Calculated properties

* 2H-aluminium nitride, Al$_{i}$, net spin 0 μB at charge +3 and 1 μB at charge +2, in a metastable form at charge +2: DFT (r2SCAN) (remark: one charge is never the lowest (negative U); from an extrapolated curve; such values missed their lab check) E(q = +2, R$_{eq}$ of q = +3) − E(q = +2, R$_{eq}$ of q = +2) 1.44 eV
* beta-trisilicon tetranitride [P6$_{3}$/m], C$_{Si}$-C$_{Si}$ complex, net spin 1 μB at charge -1 and 0 μB at charge -2, in a metastable form at charge -1: hybrid DFT (HSE06) (remark: one charge is never the lowest (negative U); such values missed their lab check) E(q = -1, R$_{eq}$ of q = -2) − E(q = -1, R$_{eq}$ of q = -1) 0.68 eV, Huang–Rhys factor S for relaxation in charge state -1 from the geometry of charge state -2 8.3, ħΩ (charge -1, -1/-2 configuration coordinate) 71 meV, E(q = -2, R$_{eq}$ of q = -1) − E(q = -2, R$_{eq}$ of q = -2) 0.90 eV, Huang–Rhys factor S for relaxation in charge state -2 from the geometry of charge state -1 10, ħΩ (charge -2, -1/-2 configuration coordinate) 78 meV
* 4H-SiC [P63mc], B on C's site next to a vacancy of Si, on the hexagonal site of Si and the quasi-cubic site of C, net spin 1 μB at charge 0 and 2 μB at charge -1, in a metastable form at charge 0: DFT (r2SCAN) (remark: the same atoms are lower as another defect; may be a broken-symmetry spin state; such values missed their lab check) E(q = 0, R$_{eq}$ of q = -1) − E(q = 0, R$_{eq}$ of q = 0) 0.22 eV, Huang–Rhys factor S for relaxation in charge state 0 from the geometry of charge state -1 3.7, ħΩ (charge 0, 0/-1 configuration coordinate) 44 meV, E(q = -1, R$_{eq}$ of q = 0) − E(q = -1, R$_{eq}$ of q = -1) 0.23 eV, Huang–Rhys factor S for relaxation in charge state -1 from the geometry of charge state 0 4.0, ħΩ (charge -1, 0/-1 configuration coordinate) 45 meV
* sapphire (aluminium oxide), Pt$_{i}$, net spin 0 μB at charge +2 and 1 μB at charge +1: hybrid DFT (HSE06) (remark: such values missed their lab check) E(q = +2, R$_{eq}$ of q = +1) − E(q = +2, R$_{eq}$ of q = +2) 1.90 eV, Huang–Rhys factor S for relaxation in charge state +2 from the geometry of charge state +1 81, ħΩ (charge +2, +2/+1 configuration coordinate) 20 meV, E(q = +1, R$_{eq}$ of q = +2) − E(q = +1, R$_{eq}$ of q = +1) 1.96 eV, Huang–Rhys factor S for relaxation in charge state +1 from the geometry of charge state +2 77, ħΩ (charge +1, +2/+1 configuration coordinate) 21 meV
* monoclinic hafnium dioxide [P2$_{1}$/c], N$_{O}$-V$_{O}$ complex, on the O site with 4 Hf neighbours at a mean 2.20 Å and the O site with 3 Hf neighbours at a mean 2.08 Å, net spin 0 μB at charge +1 and 1 μB at charge 0: DD-r2SCAN (remark: such values missed their lab check) E(q = +1, R$_{eq}$ of q = 0) − E(q = +1, R$_{eq}$ of q = +1) 1.23 eV, Huang–Rhys factor S for relaxation in charge state +1 from the geometry of charge state 0 40, ħΩ (charge +1, +1/0 configuration coordinate) 26 meV, E(q = 0, R$_{eq}$ of q = +1) − E(q = 0, R$_{eq}$ of q = 0) 1.20 eV, Huang–Rhys factor S for relaxation in charge state 0 from the geometry of charge state +1 38, ħΩ (charge 0, +1/0 configuration coordinate) 26 meV
* diamond cubic elemental silicon [Fd$\bar{3}$m], B$_{Si}$-Pt$_{Si}$ complex, net spin 0 μB at charge +1 and 1 μB at charge 0: hybrid DFT (HSE06) (remark: such values missed their lab check) E(q = +1, R$_{eq}$ of q = 0) − E(q = +1, R$_{eq}$ of q = +1) 0.08 eV, Huang–Rhys factor S for relaxation in charge state +1 from the geometry of charge state 0 4.0, ħΩ (charge +1, +1/0 configuration coordinate) 19 meV, E(q = 0, R$_{eq}$ of q = +1) − E(q = 0, R$_{eq}$ of q = 0) 0.09 eV, Huang–Rhys factor S for relaxation in charge state 0 from the geometry of charge state +1 4.2, ħΩ (charge 0, +1/0 configuration coordinate) 20 meV
* rutile (titanium(IV) oxide), Pd$_{Ti}$, net spin 2 μB at charge +2 and 1 μB at charge +1: DD-r2SCAN (remark: the same atoms are lower as another defect; depends on the cell's size; from an extrapolated curve; such values missed their lab check) E(q = +2, R$_{eq}$ of q = +1) − E(q = +2, R$_{eq}$ of q = +2) 0.93 eV, Huang–Rhys factor S for relaxation in charge state +2 from the geometry of charge state +1 29
* monoclinic gallia, Al$_{Ga}$-V$_{O}$ complex, on the Ga site with 6 O neighbours at a mean 2.00 Å and the O site with 4 Ga neighbours at a mean 2.01 Å, net spin 0 μB at charge +2 and 1 μB at charge +1, in a metastable form at charge +1: DFT (r2SCAN) (remark: one charge is never the lowest (negative U); it has rearranged away from the named sites; the pair isn't bound at some charges; from an extrapolated curve; such values missed their lab check) E(q = +1, R$_{eq}$ of q = +2) − E(q = +1, R$_{eq}$ of q = +1) 0.70 eV, Huang–Rhys factor S for relaxation in charge state +1 from the geometry of charge state +2 26
* α-quartz silicon(IV) oxide [P3$_{2}$21], Tc$_{Si}$, net spin 1 μB at charge +2 and 2 μB at charge +1: DD-r2SCAN (remark: such values missed their lab check) E(q = +2, R$_{eq}$ of q = +1) − E(q = +2, R$_{eq}$ of q = +2) 1.24 eV, Huang–Rhys factor S for relaxation in charge state +2 from the geometry of charge state +1 26, ħΩ (charge +2, +2/+1 configuration coordinate) 38 meV, E(q = +1, R$_{eq}$ of q = +2) − E(q = +1, R$_{eq}$ of q = +1) 1.34 eV, Huang–Rhys factor S for relaxation in charge state +1 from the geometry of charge state +2 26, ħΩ (charge +1, +2/+1 configuration coordinate) 42 meV
* cubic diamond (carbon), As$_{C}$-H$_{i}$ complex, net spin 1 μB at charge +1 and 0 μB at charge 0, in a metastable form at charge +1: DFT (r2SCAN) (remark: the pair isn't bound at some charges; such values missed their lab check) E(q = +1, R$_{eq}$ of q = 0) − E(q = +1, R$_{eq}$ of q = +1) 0.38 eV, Huang–Rhys factor S for relaxation in charge state +1 from the geometry of charge state 0 6.7, ħΩ (charge +1, +1/0 configuration coordinate) 56 meV, E(q = 0, R$_{eq}$ of q = +1) − E(q = 0, R$_{eq}$ of q = 0) 0.47 eV, Huang–Rhys factor S for relaxation in charge state 0 from the geometry of charge state +1 6.3, ħΩ (charge 0, +1/0 configuration coordinate) 75 meV
* indium gallium zinc oxide (InGaZnO$_{4}$) [P2/m], Sn$_{Ga}$-Zn$_{Ga}$ complex, with its cations ordered, net spin 1 μB at charge +1 and 0 μB at charge 0: DD-r2SCAN (remark: from an extrapolated curve; such values missed their lab check) E(q = +1, R$_{eq}$ of q = 0) − E(q = +1, R$_{eq}$ of q = +1) 0.95 eV, Huang–Rhys factor S for relaxation in charge state +1 from the geometry of charge state 0 31
* ordered Hf$_{0.5}$Zr$_{0.5}$O$_{2}$ [Pc], V$_{O}$-V$_{Zr}$ complex, on the O site with 2 Hf + 1 Zr neighbours at a mean 2.11 Å, net spin 0 μB at charge +2 and 1 μB at charge +1, in a metastable form at charge +2: hybrid DFT (HSE06) (remark: a lower electronic state was found; one charge would lose its carrier to a band; such values missed their lab check) E(q = +2, R$_{eq}$ of q = +1) − E(q = +2, R$_{eq}$ of q = +2) 1.08 eV, E(q = +1, R$_{eq}$ of q = +2) − E(q = +1, R$_{eq}$ of q = +1) 1.79 eV